At the LDA on r2SCAN+rVV10 geometries level, a ferroelectric Pca2_1 Hf₀.₅Zr₀.₅O₂(001) film sandwiched between W(110) electrodes under short-circuit conditions (8 cation planes thick, ordered alloy, bcc W strained to fit the film, abrupt single-domain model, polarization counted from cubic fluorite, with Zr in place of all the outermost cations at its top interface, polarized away from the top interface) (remark: not checked against measurements) shows an E⊥ in the film (normal to the film plane, negative if opposing P) of 2.3 MV/cm.